| Crystal | Space group | Case | Method | Remark | Result |
|---|---|---|---|---|---|
| monoclinic O4 Ta1 W1 | Cm | freestanding sheet, number of layers: 1 | HISS | - | D(E) averaged from about 0.2 eV below to about 0.2 eV above E<sub>F</sub> 0.125 states/eV per atom |
| Ta5Nb4Pt | - | (110) film, about 9 Å thick ({110} on the underlying cubic axes), with V for the outermost Nb | GGA-PBEsol | - | D(E) averaged from about 0.2 eV below to about 0.2 eV above E<sub>F</sub> 1.236 states/eV per atom |
| orthorhombic Au1 Mg1 Sr1 | Pnma | (001) face, d<sub>slab</sub> = 4.5 Å | LDA | - | D(E) averaged from about 0.2 eV below to about 0.2 eV above E<sub>F</sub> 0.574 states/eV per atom |
| monoclinic Hf1 Pt1 Se3 Te1 | Cm | freestanding sheet, number of layers: 1 | r2SCAN+D3(BJ) | - | D(E) averaged from about 0.2 eV below to about 0.2 eV above E<sub>F</sub> 0.183 states/eV per atom |
| tetragonal Ag1 Pd1 Zr4 | P4/mmm | (110) face, d<sub>slab</sub> = 9.3 Å | r2SCAN+SOC | - | D(E) averaged from about 0.2 eV below to about 0.2 eV above E<sub>F</sub> 1.014 states/eV per atom |
| trigonal samarium oxide | P-3m1 | - | HSE | doubtful: the run may have ended in a false, metastable or unconverged electronic or spin state | D(E) averaged from about 0.2 eV below to about 0.2 eV above E<sub>F</sub> 0.851 states/eV per atom; spin polarisation of the electronic states near the Fermi level 100 % |
| Ba1 Ni2 Si1 | - | slab model of the (100) surface, slab thickness of about 10 Å | GGA-PBEsol | - | D(E) averaged from about 0.2 eV below to about 0.2 eV above E<sub>F</sub> 0.594 states/eV per atom |
| Co1 Pt4 | - | slab model of the (10-11) surface, approximately 7 Å thick, {733} in cubic notation, with iridium replacing the outermost platinum | LDA | - | D(E) averaged from about 0.2 eV below to about 0.2 eV above E<sub>F</sub> 1.624 states/eV per atom; spin polarisation of the electronic states near the Fermi level -9.85 %; largest on-site spin moment 1.814 Bohr magnetons |
| tetragonal Sb1 Zr2 | I4/mmm | (100) face, d<sub>slab</sub> = 8.2 Å | r²SCAN | - | D(E) averaged from about 0.2 eV below to about 0.2 eV above E<sub>F</sub> 1.044 states/eV per atom |
| Ba2NbO4 | I4/mmm | - | HLE17 | - | D(E) averaged from about 0.2 eV below to about 0.2 eV above E<sub>F</sub> 0.489 states/eV per atom |
| tetragonal Al4 Cu1 Ru1 | P4/mmm | - | GGA-PBEsol | doubtful: the k-mesh, or the interpolation on it, may be too coarse | D(E) averaged from about 0.2 eV below to about 0.2 eV above E<sub>F</sub> 0.463 states/eV per atom |
| cubic Mg1 Pt1 Rh1 Sc1 | F-43m | - | r2SCAN+SOC | - | D(E) averaged from about 0.2 eV below to about 0.2 eV above E<sub>F</sub> 0.347 states/eV per atom; average Fermi velocity 3.636 10⁵ m/s |
| PtSn2 | P21/c | (010) surface, 9.9 Å film | GGA-PBEsol | doubtful | D(E) averaged from about 0.2 eV below to about 0.2 eV above E<sub>F</sub> 0.487 states/eV per atom |
| orthorhombic Ir1 Ru3 | Imm2 | (100) face, d<sub>slab</sub> = 6.8 Å | r²SCAN | - | D(E) averaged from about 0.2 eV below to about 0.2 eV above E<sub>F</sub> 1.246 states/eV per atom |
| tetragonal Co1 Ni3 Sc4 | P4/mmm | (110) face, d<sub>slab</sub> = 6.6 Å | r²SCAN | - | D(E) averaged from about 0.2 eV below to about 0.2 eV above E<sub>F</sub> 0.612 states/eV per atom; spin polarisation of the electronic states near the Fermi level 0.23 %; largest on-site spin moment 1.458 Bohr magnetons |
| tetragonal Al1 Cr4 | I4/m | (110) face, d<sub>slab</sub> = 9.0 Å | r²SCAN | - | D(E) averaged from about 0.2 eV below to about 0.2 eV above E<sub>F</sub> 0.641 states/eV per atom |
| tetragonal Ga2 Mo1 Ti3 | P4/mmm | (110) face, d<sub>slab</sub> = 6.8 Å | HSEsol | - | D(E) averaged from about 0.2 eV below to about 0.2 eV above E<sub>F</sub> 0.734 states/eV per atom |
| tetragonal Cu8 In1 | I4/mmm | (100) face, d<sub>slab</sub> = 15.5 Å | LDA | doubtful | D(E) averaged from about 0.2 eV below to about 0.2 eV above E<sub>F</sub> 0.334 states/eV per atom |
| IrPt3Sb8 | R-3 | (0001) surface, 7.5 Å film | r2SCAN+rVV10+SOC | - | D(E) averaged from about 0.2 eV below to about 0.2 eV above E<sub>F</sub> 0.545 states/eV per atom |
| orthorhombic Ge2 La1 Pt1 | Cmcm | (001) face, d<sub>slab</sub> = 8.8 Å | r2SCAN+SOC | - | D(E) averaged from about 0.2 eV below to about 0.2 eV above E<sub>F</sub> 0.447 states/eV per atom |
| trigonal C2 N1 Ta1 Ti2 | P-3m1 | (10-10) face, d<sub>slab</sub> = 10.6 Å | GGA-PBEsol | - | D(E) averaged from about 0.2 eV below to about 0.2 eV above E<sub>F</sub> 0.387 states/eV per atom |
| hexagonal Al1 Ba1 Ga1 | P-6m2 | - | PBEsol+D3(BJ) | - | D(E) averaged from about 0.2 eV below to about 0.2 eV above E<sub>F</sub> 0.696 states/eV per atom; average Fermi velocity 3.068 10⁵ m/s |
| rhombohedral trinickel diselenide | - | (10-10) face, d<sub>slab</sub> = 10.3 Å | GGA-PBEsol | - | D(E) averaged from about 0.2 eV below to about 0.2 eV above E<sub>F</sub> 0.643 states/eV per atom |
| RuIr | I41/amd | (110) surface, 5.4 Å film | MS-PBEl | - | D(E) averaged from about 0.2 eV below to about 0.2 eV above E<sub>F</sub> 1.160 states/eV per atom |
| monoclinic Ag2 In5 Sn1 | Cm | (010) face, d<sub>slab</sub> = 6.4 Å | GGA-PBEsol | doubtful | D(E) averaged from about 0.2 eV below to about 0.2 eV above E<sub>F</sub> 0.347 states/eV per atom |
| rhombohedral Bi1 Te1 Y2 | R-3m | (11-20) face, d<sub>slab</sub> = 8.7 Å | r²SCAN | - | D(E) averaged from about 0.2 eV below to about 0.2 eV above E<sub>F</sub> 0.604 states/eV per atom |
| Ca2AgAuAs2 | P-6m2 | - | HSE | - | D(E) averaged from about 0.2 eV below to about 0.2 eV above E<sub>F</sub> 0.016 states/eV per atom |
| orthorhombic Mg1 Ni1 Sn2 | Cmmm | (100) face, d<sub>slab</sub> = 4.6 Å | HSE12s | - | D(E) averaged from about 0.2 eV below to about 0.2 eV above E<sub>F</sub> 0.476 states/eV per atom |
| TaW5Mo4 | P4/mmm | (110) surface, 4.5 Å film | BEEF-vdW | doubtful | D(E) averaged from about 0.2 eV below to about 0.2 eV above E<sub>F</sub> 1.085 states/eV per atom |
| tetragonal Ag1 Pd2 Sr2 | P4/mbm | (100) face, d<sub>slab</sub> = 18.5 Å | HSE | - | D(E) averaged from about 0.2 eV below to about 0.2 eV above E<sub>F</sub> 0.368 states/eV per atom |
| tetragonal C1 Hf4 N1 | I4<sub>1</sub>md | (100) face, d<sub>slab</sub> = 7.5 Å | GGA-PBEsol | - | D(E) averaged from about 0.2 eV below to about 0.2 eV above E<sub>F</sub> 0.782 states/eV per atom |
| tetragonal Sn1 V7 | I4/mmm | (100) face, d<sub>slab</sub> = 4.3 Å | r²SCAN | - | D(E) averaged from about 0.2 eV below to about 0.2 eV above E<sub>F</sub> 1.051 states/eV per atom |